r²SCAN+rVV10 gives the (0001) Cu2 Sn1 surface [P6_3/mmc] a surface energy per unit area of 0.21 J m⁻².
r²SCAN, for the best-conducting or the mean polarisation predicts that Ni1 Si2 [Fm-3m] (remark: above a zero of ε1 at 1.45 eV that is too damped to count) has a lowest plasmon energy (best-conducting or mean polarization) of 20.04 eV.
DFT-r2SCAN predicts that K2AgAu [Cmcm] has a formation energy from the elements of -0.18 eV per atom.
r²SCAN+U gives Cr2 O8 Sb1 Sc1 [Cm] a maximum local magnetic moment of 1.50 Bohr magnetons, a saturation magnetization of 0.00 T and a lowest energy among non-FM spin configurations, referenced to FM of -11 meV per magnetic atom.
DFT-r2SCAN gives Ni4 Pt7 [P-1] a mass density of 17.36 g/cm3, a decomposition energy (negative if stable) of 41 meV per atom, a cohesive energy per atom of 5.39 eV per atom and a D(EF) of 0.83 per eV per atom.
DFT-r2SCAN gives the (100) Li3 O4 Pa1 surface [I4/mmm] an IP of 4.41 eV.
HSEsol, of the electrons alone, at long wavelengths gives Mg1 Te5 Zn4 [I-4] an optical birefringence of 0.000 and a real part of the refractive index of 2.626.
DFT-r2SCAN gives Al8 Ce1 Fe2 [Pbam] a formation energy from the elements of -0.35 eV per atom.
r²SCAN+rVV10 predicts that Pr1 S6 Y3 [P2_1/m] has a r2SCAN-BTE κl ∥ a at 300 K of 2.87 W/m·K, a b-axis κl at T = 300 K obtained by solving the BTE with the r²SCAN functional of 5.32 W/m·K, a r2SCAN BTE lattice thermal conductivity along c at 300 K of 3.70 W/m·K, a phonon mean free path at 50% cumulative lattice thermal conductivity at 300 K (BTE, r2SCAN) of 39.6 nm, an average LTC at 300 K excluding isotope scattering, from r2SCAN Boltzmann transport calculations of 3.98 W/m·K and a τ_4ph⁻¹/τ_tot⁻¹ for heat-carrying modes (r2SCAN-BTE, T = 300 K) of 3.7 %.
r²SCAN's bands fitted to HSE06's (with spin-orbit coupling) gives Cd1 Te3 Zn2 [Cc] a HSE06 band gap of the underlying bands, including spin–orbit coupling of 1.71 eV.
r²SCAN's bands fitted to HSE06's (with spin-orbit coupling) gives Hf1 Te3 Tl2 [P2_1/m] a HSE06 band gap of the underlying bands, including spin–orbit coupling of 0.27 eV.
DFT-HSE06 predicts that Sr3Ga2O6 [R-3c] has a calculated minimum vertical gap between the valence and conduction bands of 4.57 eV, a mass density of 4.65 g/cm3 and a decomposition energy (negative if stable) of 20 meV per atom.
DFT-r2SCAN predicts that the (113) Ag3 Ge1 Pd6 surface [P2_1/m] has a vacuum work function of 4.76 eV.
DFT-PBEsol predicts that the (130) Ge3 Y1 surface [Cmcm] has a vacuum work function of 3.98 eV.
r²SCAN+rVV10 with the gap of HSE06, with independent particles predicts that P1 Sb1 Sn1 Zn1 [Cc] has a film extinction coefficient at 193 nm of 2.48 and an index of refraction of the film at 193 nm of 1.25.
r²SCAN+rVV10 gives maslovite (BiPtTe) a transport spin polarisation Pt (negative for minority spin) of 0.00 %, a vF (rms) of 5.72 10⁵ m/s, a min. plasma freq. over all directions of 3.90 eV, a ρ × λ of 19.5 10⁻¹⁶ Ω m², a (ρλ)_min (best transport axis) of 19.5 10⁻¹⁶ Ω m² and a resistivity scaling figure of merit ρ0 × λ (worst axis) of 19.5 10⁻¹⁶ Ω m².
r²SCAN+rVV10 predicts that Cd4 P3 Rb1 [P4/mmm] has a calculated Eg of 0.75 eV.
DFT-PBEsol predicts that Ir2 Sc7 Te2 [Imm2] has a calculated Eg of 0.00 eV.
DFT-r2SCAN predicts that the (10-10) Se1 Zr2 surface [P6_3/mmc] has a surface energy per unit area of 1.51 J m⁻².
r²SCAN+U gives Ag1 F6 U1 [P4_2/mcm] (remark: the magnetic order is undecided) a maximum local magnetic moment of 0.89 Bohr magnetons, a saturation magnetization of 0.00 T and a lowest energy among non-FM spin configurations, referenced to FM of 0.0 meV per magnetic atom.
r²SCAN, of the electrons alone, at long wavelengths predicts that Au1 In1 Zr1 [F-43m] has an optical birefringence of 0.000 and a real part of the refractive index of 4.550.
linear response in r²SCAN predicts that Al1 Rh1 Sc2 [Fm-3m] (spin-orbit: if heavy) has a dimensionless e-ph coupling constant of 0.36.
r²SCAN+rVV10 predicts that Ga1 Mg2 N4 Sb1 [Pc] has a mass density of 4.80 g/cm3, a decomposition energy (negative if stable) of 7 meV per atom and a cohesive energy per atom of 4.21 eV per atom.
DFT-r2SCAN gives HfTi2O [Cmmm] a mass density of 8.31 g/cm3, a decomposition energy (negative if stable) of -45 meV per atom, a cohesive energy per atom of 6.20 eV per atom and a D(EF) of 0.48 per eV per atom.